First-principles data

Calculations on Nb in place of one Mo atom 5.0 Å below the Si-terminated tetragonal MoSi2(112) surface with rev-vdW-DF2 yield a height of Nb above the clean surface's top atoms of -5.03 Å, a displacement of Nb from the lattice site of 0.01 Å, a distance from Nb to the nearest Si of 2.58 Å, a Bader charge of Nb of 0.69 e and a largest displacement of a host atom of 0.04 Å.